* bare W(110) slab, iodoethane adsorbed, 1.13 nm² surface unit cell: r2SCAN+rVV10 shortest distance from the molecule's I to the surface's W 2.81 Å, elongation of the molecule's most stretched C-I bond on adsorption 4 %, net Bader charge of the adsorbed molecule -0.06 e